DFT results

formula; case; method; remark; ¹⁷O QCC (C_Q) [MHz]
non-crystalline InGaZnO4 formed by cooling at 3 kelvin per picosecond; O atom (bonded to 3 In and 1 Zn at 1.90 to 2.45 Å), defect-free, quenched sample 7; r2SCAN with semicore states; "such values missed their lab check; a learned potential made the glass"; 2.85